Computed values

formula  symmetry  functional  remark  energy of formation [eV per atom]
NbCrPb  P-62m  MACE-MPA-0 (machine-learned potential)  doubtful: it relaxed to a cell whose proportions differ from the given one's by over 8%  0.54
SnMoS4  P-6m2  rVV10  -  -0.49
HgZnS2  P3m1  PBE+D3(BJ)  -  -0.53
Lu2CuS4  I4/mmm  MACE-MPA-0 (machine-learned potential)  -  -1.16
Fe3Co2Ni2  Cm  PBE  doubtful: it includes the strain energy of another functional's geometry  0.03
Cu2SnGeO6  R3  PBEsol  -  -1.20
Pb2ZrSnO6  R3m  PBE  -  -1.96
FeCoNb2O8  Cm  PBE+U  -  -2.34